DFT results

* InSbSe3, point defect Pb_In in a sheet, 1 of 4 replaced: TPSS (remark: doubtful: it includes the strain energy of another functional's geometry) substitution energy 0.66 eV